DFT results

We ran r²SCAN on the Ta-O pair (Ta_Hf–O_i) in ordered Hf0.5Zr0.5O2 in Pc, monoclinic (polar o-phase, (001) planes stacked Hf/Zr/Hf/Zr, q = -1) (remark: such values missed their lab check) and found that its initial-state O 1s BE shift vs. pristine bulk (one atom, 5.3 Å from defect center) is -0.29 eV and its initial-state O 1s BE shift vs. pristine bulk (one atom, 6.0 Å from defect center) is -0.24 eV. We ran r²SCAN on the Ba-Nb pair (Ba_Hf–Nb_Hf) in baddeleyite-type hafnium(IV) oxide (charge state -1) (remark: such values missed their lab check) and found that its initial-state O 1s BE shift vs. pristine bulk (one atom, 4.1 Å from defect center) is -0.69 eV and its initial-state O 1s BE shift vs. pristine bulk (one atom, 5.8 Å from defect center) is -0.50 eV. We ran r²SCAN on the Cl-La pair (Cl_O–La_Zr) in monoclinic zirconium(IV) oxide (defect charge +2, O site with CN = 3, host d(O–Zr) = 2.05–2.16 Å) (remark: such values missed their lab check) and found that its initial-state O 1s BE shift vs. pristine bulk (one atom at 3.3 Å from the defect center, lower-valued of 2 distinct environments there) is 0.42 eV, its initial-state O 1s core-level shift (CLS, binding-energy scale) from pristine bulk for one atom in the shell 3.3 Å from the defect center, higher in value of the shell's 2 site classes is 0.59 eV, its initial-state O 1s BE shift vs. pristine bulk (one atom at 3.6 Å from the defect center, lower-valued of 2 distinct environments there) is 0.23 eV, its initial-state O 1s core-level shift (CLS, binding-energy scale) from pristine bulk for one atom in the shell 3.6 Å from the defect center, higher in value of the shell's 2 site classes is 0.57 eV, its initial-state O 1s BE shift vs. pristine bulk (one atom, 3.7 Å from defect center) is 0.29 eV and its initial-state O 1s BE shift vs. pristine bulk (one atom, 3.8 Å from defect center) is 0.21 eV. We ran r²SCAN on C on O's site next to Ga on Al's site in α-Al2O3 in R-3c (charge +2) (remark: such values missed their lab check) and found that its initial-state O 1s BE shift vs. pristine bulk (one atom, 4.7 Å from defect center) is 1.05 eV. When the Mg-vacancy pair (Mg_Al–V_O) in rhombohedral lanthanum aluminium oxide (charge state +1) is calculated with r²SCAN (remark: such values missed their lab check), the initial-state O 1s BE shift vs. pristine bulk (one atom, 3.4 Å from defect center) is 0.45 eV and the initial-state O 1s BE shift vs. pristine bulk (one atom, 4.8 Å from defect center) is 0.49 eV. We ran r²SCAN on Si on Y's site next to a vacancy of O in cubic Y2O3 in Ia-3 (charge +3, on the Y site with 6 O at 2.25 to 2.33 Å) (remark: such values missed their lab check) and found that its initial-state O 1s BE shift vs. pristine bulk (one atom, 1.5 Å from defect center) is 1.51 eV, its initial-state O 1s BE shift vs. pristine bulk (one atom, 1.7 Å from defect center) is 1.53 eV, its initial-state O 1s BE shift vs. pristine bulk (one atom, 1.9 Å from defect center) is 1.67 eV, its initial-state O 1s BE shift vs. pristine bulk (one atom, 2.9 Å from defect center) is 1.56 eV, its initial-state O 1s BE shift vs. pristine bulk (one atom, 3.3 Å from defect center) is 1.04 eV and its initial-state O 1s BE shift vs. pristine bulk (one atom, 3.4 Å from defect center) is 0.11 eV. When Al on Sc's site next to a vacancy of O in cubic Sc2O3 in Ia-3 (charge +2, on the Sc site with 6 O at 2.08 to 2.16 Å) is calculated with r²SCAN (remark: such values missed their lab check), the initial-state O 1s BE shift vs. pristine bulk (one atom, 3.3 Å from defect center) is 0.69 eV, the initial-state O 1s BE shift vs. pristine bulk (one atom at 4.4 Å from the defect center, lower-valued of 2 distinct environments there) is 0.43 eV, the initial-state O 1s core-level shift (CLS, binding-energy scale) from pristine bulk for one atom in the shell 4.4 Å from the defect center, higher in value of the shell's 2 site classes is 0.68 eV, the initial-state O 1s BE shift vs. pristine bulk (one atom, 4.7 Å from defect center) is 0.70 eV and the initial-state O 1s BE shift vs. pristine bulk (one atom, 5.1 Å from defect center) is 0.66 eV.